Relaxed structures from a DFT study of amorphous W60B15N25; melt-quenched

They can include metastable forms, forms that only their symmetry keeps from distorting, and reference structures, such as a clean host or a free molecule. Many lattices were held, and may come from another functional. Learned potentials proposed many of the starting structures, and made any amorphous part.

A cell of the glass (21 B, 35 N and 84 W atoms), relaxed in PBEsol with its volume free:
140
Lattice="11.9588 0 0 0 11.9588 0 0 0 11.9588" pbc="T T T"
W 7.365 1.79 0.046
W 6.29 6.015 0.008
N 5.34 1.487 0.065
B 2.133 6.288 0.116
W 8.203 10.929 0.06
B 8.64 8.601 0.534
W 1.813 3.951 0.621
W 10.037 0.88 0.701
W 9.088 3.911 0.795
W 10.731 10.019 0.901
W 6.325 9.15 1.035
B 0.039 11.87 1.051
N 2.391 2.09 1.186
W 5.177 3.517 1.173
W 1.222 8.147 1.178
W 10.419 7.281 1.269
N 6.612 11.105 1.425
N 8.683 2.098 1.649
B 1.137 5.927 1.556
B 5.237 7.258 1.588
N 9.254 5.666 1.932
W 3.543 9.651 1.91
W 0.444 1.798 2.03
N 6.563 4.761 2.019
W 3.41 5.851 1.95
W 2.865 0.299 2.081
W 5.423 0.876 2.08
W 11.341 4.625 2.05
W 7.382 6.708 2.368
W 7.892 0.342 2.55
W 0.971 10.681 2.731
B 1.596 4.696 2.767
W 8.938 9.21 2.848
W 3.093 3.011 2.899
N 5.133 6.795 2.932
N 6.98 8.679 2.892
W 7.267 2.989 2.957
W 9.991 2.411 3.241
B 1.779 8.662 3.221
W 10.459 11.564 3.159
B 5.182 2.665 3.563
W 5.349 4.93 3.677
W 1.05 6.607 3.718
W 11.416 8.771 3.678
W 9.942 6.298 3.789
N 4.444 9.544 3.824
N 10.541 4.285 3.95
W 3.594 7.63 3.994
B 11.74 1.214 4.15
W 0.442 3.456 4.232
B 6.143 1.42 4.346
B 8.622 10.969 4.355
W 4.675 11.545 4.374
W 1.936 0.925 4.524
W 2.597 10.076 4.74
B 8.917 8.006 4.82
W 6.901 9.417 4.757
N 2.327 2.957 4.931
W 2.855 4.991 4.991
W 7.491 6.174 5.033
W 8.321 1.2 5.076
B 11.467 7.136 5.223
W 9.042 3.973 5.315
B 9.969 11.673 5.341
N 6.203 7.679 5.426
W 6.534 3.501 5.516
W 4.155 2.364 5.556
N 5.94 10.786 5.79
W 0.083 11.091 5.754
W 10.856 1.832 6.127
W 9.598 9.629 6.088
N 11.85 3.64 6.214
W 5.002 6.374 6.307
N 4.358 4.331 6.421
W 0.483 5.559 6.385
W 2.568 7.684 6.367
N 1.558 9.546 6.4
W 9.69 6.745 6.587
W 5.91 0.699 6.702
W 3.046 0.225 6.766
W 1.602 2.722 6.932
W 11.92 8.436 6.921
N 7.854 0.556 6.969
N 4.272 8.247 7.161
W 7.295 8.187 7.197
W 5.057 10.146 7.472
W 9.641 0.01 7.596
W 8.051 2.469 7.584
W 7.511 5.252 7.571
N 8.365 9.945 7.611
W 10.417 4.22 7.656
W 2.967 5.125 7.846
B 11.059 10.235 7.933
W 5.317 3.075 8.036
N 6.137 6.528 8.046
B 1.322 6.689 7.982
N 1.82 1.036 8.107
B 10.108 2.099 8.245
N 3.272 10.611 8.214
W 1.163 10.838 8.41
N 5.901 11.624 8.574
B 9.224 5.936 8.758
W 9.612 8.651 8.802
N 6.26 9.09 8.803
N 6.953 3.749 8.855
W 11.295 6.65 8.901
W 4.468 7.41 9.006
W 0.107 1.476 9.087
N 4.103 4.122 9.148
W 2.903 2.388 9.243
W 0.843 4.427 9.271
W 7.627 10.72 9.337
B 10.627 3.094 9.55
W 5.473 1.095 9.877
W 8.565 3.92 9.984
B 10.6 4.838 9.976
W 1.974 7.207 10.003
N 1.399 9.302 9.993
W 3.323 9.741 9.987
W 9.263 1.247 10.145
W 10.694 11.032 10.108
N 0.684 11.761 10.163
N 3.444 0.893 10.38
N 7.376 0.334 10.601
N 2.164 3.63 10.631
N 5.63 7.255 10.58
W 7.255 8.48 10.56
W 3.62 5.017 10.849
W 11.626 8.568 10.794
W 9.185 6.727 10.934
B 9.429 9.258 10.983
N 5.426 4.373 11.355
W 1.499 1.176 11.523
N 8.065 5.145 11.537
W 11.917 5.922 11.532
W 11.243 3.17 11.576
W 1.374 10.571 11.806
W 4.086 11.632 11.812
W 3.944 7.726 11.869
N 4.537 9.689 11.925

A cell of the glass (21 B, 35 N and 84 W atoms), relaxed in PBEsol with its volume free:
140
Lattice="11.9284 0 0 0 11.9284 0 0 0 11.9284" pbc="T T T"
N 8.523 8.631 0.054
N 9.744 1.737 0.181
W 3.521 8.989 0.312
N 8.95 11.225 0.684
W 10.379 5.895 0.824
W 1.413 10.734 0.8
N 3.412 11.003 0.905
W 10.815 0.066 0.978
W 3.549 1.124 1.099
N 11.749 4.248 1.054
W 0.472 8.357 1.051
W 7.566 7.027 1.177
W 9.767 9.481 1.344
W 5.361 10.73 1.284
N 11.925 1.843 1.418
W 10.168 3.104 1.529
W 6.319 2.969 1.638
W 3.884 5.292 1.708
W 0.959 5.778 1.747
B 6.126 8.628 1.836
W 1.541 3.215 1.9
B 6.073 5.313 1.933
N 8.262 3.458 2.044
N 7.261 1.225 2.132
B 3.858 3.1 2.152
B 4.478 8.931 2.439
W 2.767 7.637 2.591
W 8.473 11.603 2.616
N 11.135 8.683 2.681
W 0.949 0.727 2.832
N 11.04 5.957 2.841
W 5.594 0.728 3.142
W 9.494 7.372 3.12
B 7.294 8.147 3.15
W 3.207 10.969 3.069
W 7.828 5.03 3.156
W 5.394 6.979 3.294
B 10.813 11.776 3.31
W 0.734 10.026 3.362
B 8.208 9.567 3.47
W 8.451 2.136 3.686
N 10.26 3.283 3.664
W 0.338 7.325 3.848
W 5.98 9.909 3.773
W 3.179 1.952 3.924
W 5.111 3.967 3.871
W 2.495 5.052 4.027
W 11.765 4.627 4.374
W 10.216 9.75 4.359
N 2.286 7.074 4.516
B 9.648 0.192 4.576
N 1.248 1.635 4.664
N 8.758 6.164 4.685
W 11.167 1.885 4.892
B 7.147 3.619 4.855
N 2.22 10.057 4.888
N 5.862 11.667 4.938
N 3.498 3.601 5.279
N 5.014 7.056 5.316
W 8.116 8.19 5.353
W 7.785 11.199 5.381
W 6.08 1.739 5.524
W 9.349 4.186 5.493
W 6.751 5.776 5.538
N 4.939 9.584 5.534
W 1.117 11.79 5.614
W 10.492 6.824 5.743
W 3.344 8.402 5.654
W 3.951 11.291 5.689
W 0.487 9.151 6
W 1.501 3.259 6.056
W 4.032 5.47 6.218
W 1.375 6.44 6.31
W 8.782 1.412 6.436
B 10.131 8.936 6.492
N 7.396 9.648 6.633
W 10.649 11.221 6.614
N 4.572 1.104 6.758
W 5.872 8.31 6.788
W 7.125 3.526 7.111
N 7.468 6.994 7.055
N 2.342 11.808 7.111
W 4.228 3.12 7.36
W 11.529 4.758 7.378
W 11.137 2.048 7.505
B 9.376 3.553 7.66
B 2.293 4.755 7.683
N 9.868 9.573 7.819
W 8.872 5.833 7.893
B 1.295 8.216 7.871
W 2.586 9.999 8.042
W 6.198 0.822 8.121
W 8.114 10.879 8.103
W 5.929 5.754 8.186
W 3.478 7.542 8.243
W 11.041 7.697 8.203
B 9.929 0.355 8.391
W 3.446 0.807 8.465
N 5.616 7.771 8.72
W 0.806 11.886 8.746
W 8.39 1.806 8.995
W 1.531 2.911 9.11
B 8.156 4.039 9.088
W 5.252 9.83 9.099
W 1.202 6.378 9.163
N 0.239 4.65 9.296
N 9.394 7.119 9.384
W 5.979 3.336 9.521
W 3.666 5.009 9.466
W 10.589 10.417 9.485
B 3.795 2.769 9.602
N 4.941 11.793 9.586
W 10.375 3.764 9.663
N 7.26 10.032 9.714
B 3.35 9.005 10.003
W 1.06 9.013 10.234
W 10.632 1.144 10.318
B 3.101 1.576 10.64
N 0.035 2.678 10.621
W 8.382 5.676 10.599
W 4.924 7.385 10.551
W 3.087 11.206 10.572
W 8.18 11.61 10.708
B 0.277 11.327 10.867
W 10.184 8.018 10.973
W 5.481 1.032 11.153
W 0.785 4.508 11.238
N 6.817 6.93 11.165
W 8.265 2.913 11.322
B 0.179 6.814 11.314
N 6.229 2.899 11.537
N 9.678 4.41 11.549
N 4.088 5.589 11.499
W 6.639 9.202 11.498
W 1.14 1.35 11.649
W 6.03 5.01 11.635
W 2.43 6.712 11.637
W 3.195 3.558 11.702
B 11.377 9.972 11.69
N 6.524 11.358 11.763

A cell of the glass (21 B, 35 N and 84 W atoms), relaxed in PBEsol with its volume free:
140
Lattice="12.0164 0 0 0 12.0164 0 0 0 12.0164" pbc="T T T"
N 1.959 9.579 0.043
W 9.407 6.302 0.194
N 1.691 3.215 0.285
B 6.1 3.431 0.437
W 0.12 6.567 0.367
W 4.233 1.611 0.527
W 7.633 9.791 0.495
B 5.29 10.242 0.646
N 10.942 0.556 0.738
N 2.32 0.545 0.95
W 0.525 1.622 0.94
W 4.398 8.236 0.932
W 10.267 8.795 0.981
N 7.663 1.087 1.105
W 9.587 3.519 1.148
B 5.493 6.332 1.191
W 0.218 4.217 1.26
W 7.433 5.053 1.517
N 9.324 10.49 1.535
W 2.48 6.086 1.673
W 1.576 8.605 1.746
W 3.358 10.952 1.657
W 6.143 11.926 1.719
W 9.328 0.492 1.768
N 10.707 6.95 1.783
W 4.733 4.302 1.938
W 7.234 7.627 1.978
N 3.762 2.604 2.349
N 11.663 9.316 2.259
W 7.191 2.591 2.457
N 0.641 1.596 2.894
N 1.56 4.623 2.853
N 1.936 10.408 2.89
W 2.614 1.28 3.02
W 5.721 9.596 3.016
B 10.592 4.268 3.052
W 0.158 6.133 3.217
W 9.367 6.345 3.161
N 5.874 1.136 3.295
B 8.749 4.157 3.31
W 8.338 10.269 3.27
W 4.616 6.73 3.367
N 9.023 0.198 3.738
B 2.256 7.143 3.672
W 9.684 2.174 3.9
W 0.529 3.292 3.942
W 3.236 9.162 3.886
W 0.334 9.977 3.881
N 4.659 4.679 3.997
W 6.697 5.098 4.07
W 5.053 2.68 4.228
W 4.612 11.724 4.223
W 7.277 7.796 4.584
W 7.251 0.672 4.704
N 2.04 2.035 4.861
B 10.788 6.774 4.894
N 0.323 11.662 4.871
B 5.136 8.438 5.026
W 10.287 11.599 5.115
W 9.995 8.935 5.212
N 11.102 2.728 5.329
W 0.774 7.759 5.343
N 3.349 10.7 5.277
W 10.13 4.572 5.369
B 5.613 6.647 5.444
B 9.098 6.818 5.416
W 7.698 3.197 5.605
W 6.99 10.109 5.738
W 3.389 6.922 5.826
W 0.446 1.261 6
N 5.77 11.737 5.961
W 2.76 3.179 6.333
W 5.085 4.6 6.346
N 3.005 5.111 6.445
W 5.088 1.567 6.614
W 0.217 10.371 6.64
W 7.525 5.855 6.719
W 3.068 9.416 6.67
W 9.939 1.786 6.799
N 0.677 6.657 7.087
W 10.58 6.671 7.144
W 5.488 7.947 7.247
W 8.3 8.325 7.198
N 1.201 0.105 7.335
N 11.069 4.691 7.318
B 10.679 8.856 7.343
N 1.182 2.794 7.37
N 8.191 2.599 7.521
W 9.522 10.811 7.469
N 3.942 0.283 7.649
W 7.579 0.561 7.71
N 7.444 10.378 7.804
W 5.36 10.747 7.99
B 4.228 3.21 8.128
W 9.213 4.376 8.107
B 3.176 7.651 8.146
W 0.855 8.329 8.182
W 6.448 3.228 8.38
W 2.539 11.238 8.42
W 11.56 3.074 8.532
W 3.544 5.498 8.534
B 11.248 9.791 8.715
W 11.786 0.018 8.809
W 0.584 5.689 8.926
B 9.619 0.334 9.022
W 6.175 5.81 9.046
B 9.58 8.851 8.952
W 2.265 2.913 9.114
B 2.714 9.097 9.135
W 4.611 1.253 9.351
W 8.755 6.656 9.426
N 6.795 1.212 9.472
W 8.798 2.256 9.515
W 7.306 9.257 9.617
N 0.53 1.72 9.753
W 4.643 8.047 9.751
W 11.06 7.817 10.318
W 0.788 10.085 10.435
W 9.791 10.476 10.39
W 4.699 3.649 10.597
W 10.737 4.618 10.642
N 7.909 10.928 10.721
W 2.02 0.681 10.792
W 10.812 1.326 10.827
W 5.981 11.439 10.774
W 7.8 4.408 10.888
W 2.051 7.65 10.901
W 3.539 10.216 10.922
N 4.017 0.193 11.021
W 1.864 4.813 10.999
B 8.803 8.213 11.168
B 5.659 9.231 11.296
B 2.744 2.8 11.382
W 4.063 6.071 11.388
W 6.771 7.138 11.432
W 6.899 1.771 11.457
N 8.796 2.519 11.504
N 11.237 9.705 11.544
N 11.221 3.077 11.914
B 5.872 5.062 11.948
